Computed values

* amorphous SiO2 with 4.1 OH per nm², reaction O-[C5H15N2Si]* + Ru(EtCp)2 → O-Ru(EtCp)* + [C5H15N2Si]EtCp (Ru(EtCp)2 = bis(ethylcyclopentadienyl)ruthenium) at a full inhibitor layer of tris(dimethylamino)(methyl)silane (bound by SiMe(NMe2)3 + H* → SiC5H15N2* + C2H7N; 1.4 per nm²), 1.45 nm² cell, gas at 10 Pa: transition-state theory on HSE06-D3(BJ)//r²SCAN+rVV10 (remark: not checked against measurements; from a constrained structure, not a true saddle; one patch of a glass that a learned potential made; the final products' energy is unknown; the slab has a lower form; with estimated vibrations) log10 of the net rate per site in s⁻¹ at 150 °C, for this reaction in the absence of competing ones -54.6, log10 of the net rate per site in s⁻¹ at 250 °C, for this reaction in the absence of competing ones -44.8, log10 of the net rate per site in s⁻¹ at 350 °C, for this reaction in the absence of competing ones -38.1
* amorphous Si3N4, surface groups: 4.3 NH2/nm² + 4.3 NH/nm², reaction N-H* + HfCl4 → N-HfCl3* + HCl at a full inhibitor layer of butylamine (bound by BuNH2 → C4H11N*; 1.7 per nm²), at a gas pressure of 10 Pa, in a 1.16 nm² simulation cell: transition-state theory on optB88-vdW//r²SCAN+rVV10 (remark: not checked against measurements; its edge-sharing tetrahedra may be unusually reactive; no saddle was found; one patch of a glass that a learned potential made; the products lie above the transition state; the slab has a lower form; with estimated vibrations) log10 of the net rate per site in s⁻¹ at 150 °C, for this reaction in the absence of competing ones 3.4, log10 of the net rate per site in s⁻¹ at 250 °C, for this reaction in the absence of competing ones 4.1, log10 of the net rate per site in s⁻¹ at 350 °C, for this reaction in the absence of competing ones 4.1
* clean Ru(0001), reaction MoCl5 → MoCl4* + Cl* at a full inhibitor layer of 3-hexyne (bound by hexyne → C6H9* + ½ H2; 3.2 per nm²), at a gas pressure of 10 Pa, in a 1.57 nm² simulation cell: transition-state theory on rev-vdW-DF2//r²SCAN+rVV10 (remark: not checked against measurements; a product has no bond to the surface, and might desorb; an unconfirmed saddle; each molecule is taken to wait as the bound ion; the adsorbed precursor is ionized, so this holds only at about one per cell; the product can fall back, so it assumes a further step that takes 1 s; with estimated vibrations) log10 of the net rate per site in s⁻¹ at 250 °C, for this reaction in the absence of competing ones -1.7, log10 of the net rate per site in s⁻¹ at 400 °C, for this reaction in the absence of competing ones -4.5, log10 of the net rate per site in s⁻¹ at 550 °C, for this reaction in the absence of competing ones -6.2